Calculated properties

## MgO, substitutional Os on the Mg site, charge +3, spin 3/2, about Oh symmetry, nucleus: Mg with 6 O at 2.03 to 2.18 Å, 3.06 Å from the atom with the most spin, mean of 12 alike
DD-PBE0 on HSE06 geometries results
remark: the isotropic part lacks core polarization
isotropic ²⁵Mg hyperfine coupling a: -0.63 MHz
axial ²⁵Mg hyperfine coupling b (A∥ = a + 2b): -0.18 MHz